Simulation summary

## Si-doped BP (F-43m, 6.7×10²⁰ cm⁻³, 1.56% of P sites substituted), periodically repeated neutral dopants, lattice constants fixed at the undoped r2SCAN values, no SOC
r2SCAN results
remark: not checked against measurements
shift of the valence band edge on doping (aligned at the host's cores): 0.107 eV
spectral weight kept by the valence band edge: 94 %
share of the valence band edge on Si: 2.6 %
shift of the conduction band edge on doping (aligned at the host's cores): 0.037 eV
spectral weight kept by the conduction band edge: 99 %
share of the conduction band edge on Si: 0.4 %

## cyclo[C(CH2O)CHCHCHCH]* + * → cyclo[C(CHO)CHCHCHCH]* + H* over Ir(100)
harmonic transition-state theory on RPBE//rev-vdW-DF2 results
log10 of the forward rate constant in s⁻¹ (200 °C): 7.8
log10 of the forward rate constant in s⁻¹ (300 °C): 8.8
log10 of the forward rate constant in s⁻¹ (400 °C): 9.5
log10 of the backward rate constant in s⁻¹ (300 °C, per site at unit coverages): 6.3

## low-cristobalite SiO2(101) (single-silanol coverage: 4.9 nm⁻²), band of the O-H stretch of OH bonded to Hf and Si (one mode per cell) at the reacting site before the step Hf-O-H* + GaMe3 → Hf-O-GaMe2* + CH4 (earlier: HfCl4 binds at O-H and loses Cl as HCl, then H2O replaces the grafted group's Cl with OH, releasing HCl (three times)), simulation cell of 1.6 nm²
PBEsol results
remark: such values missed their lab check in r2SCAN+rVV10
harmonic wavenumber: 3541 cm-1

## C2H2 adsorbate on Ni2Al3(10-11), Al-terminated
rev-vdW-DF2 results
zero-point energy change on adsorption: 0.06 eV
net Bader charge on the adsorbate: -2.51 e
work function change on adsorption (one adsorbate per 1.21 nm²): 0.07 eV
highest harmonic wavenumber of the adsorbate: 2948 cm-1